| formula | system | method | remark | result |
|---|---|---|---|---|
| polar orthorhombic (Pca21) ZrO2 with Sc on 12.5% of the cation sites and Mo on 6.25% of the cation sites | stress-free, one quasi-random Zr26Sc4Mo2O64 cell | hybrid DFT (HSE06) | not checked against measurements | average high-frequency dielectric constant ε∞ 4.70 |
| amorphous indium gallium zinc oxide with an atomic ratio of In:Ga:Zn = 2:3:1 | 12 Zn atoms, melt-quench model no. 8, without defects | LAK on r²SCAN geometries | such values missed their lab check; a learned potential made the glass | site-averaged absolute value of C_Q for ⁶⁷Zn (all Zn sites) 21.7 MHz; magnitude of the ⁶⁷Zn quadrupole coupling constant C_Q averaged over the 10 atoms with 4 O nearest neighbors 24.4 MHz |
| aluminum nitride | Mg_{Al}-Va_{Al}, charge -1, spin 3/2, about Cs symmetry, nucleus: Al with 4 N at 1.87 to 1.89 Å, 3.74 Å from the atom with the most spin, mean of 2 alike | DD-PBE0 on HSE06 geometries | - | quadrupole coupling constant CQ(²⁷Al) -3.27 MHz; site spin magnetisation (Voronoi-cell integration) 0.000 electrons |
| monoclinic HfO2 with a fluorinated (001) face carrying bridging fluorine at an areal density of 7.6 nm⁻² | O atom (bonded to H and C; donating an H bond to O) of intact adsorbed HCOOH, at a coverage of 0.95/nm² | HSE06 ΔSCF on r²SCAN+rVV10 geometries | its lab check passed, but had no case like this; one of several forms of this termination; the surface is metastable, as it has a lower form | binding energy Eb of the oxygen 1s level with respect to the vacuum level of the surface without adsorbates (calibrated to one measured line) 539.35 eV; EB(O 1s) − EB(substrate O 1s) 2.87 eV |